Crystal & Space group & Case & Theory & Result \\
\hline
Sc2YS & R-3m & - & LDA & electronic density of states near the Fermi level (within about 0.2 eV) 1.310 states/eV per atom; mean carrier speed at the Fermi energy 1.813 10⁵ m/s \\
Ni2CoAl5 & Imm2 & - & AM05 & electronic density of states near the Fermi level (within about 0.2 eV) 0.352 states/eV per atom \\
AgIn5 & Cmmm & +0.8% biaxial strain in the (100) plane & GGA-PBEsol & electronic density of states near the Fermi level (within about 0.2 eV) 0.423 states/eV per atom; E(ε) − E(0) 0.636 meV/atom; direction-averaged in-plane stress σip (positive for tension) 0.492 GPa \\
MnPt4Pd3 & I4/mmm & - & GGA-PBEsol & electronic density of states near the Fermi level (within about 0.2 eV) 1.260 states/eV per atom; degree of spin polarisation around EF 15.14 %; maximum local spin moment 3.640 μB; magnetocrystalline anisotropy energy E_MCA (positive favors an easy axis) 0.265 meV/atom; E_MCA/V (easy axis positive) 2.917 MJ/m³; orbital part of the moment on the most strongly magnetic element 0.047 μB \\